| Compound | Symmetry | Theory | Softest optical mode frequency at q = 0 (negative if unstable) [cm^-1] |
|---|---|---|---|
| Al1 Ga1 Se5 | I4̄ | vdW-DF-C09 | 83.95 |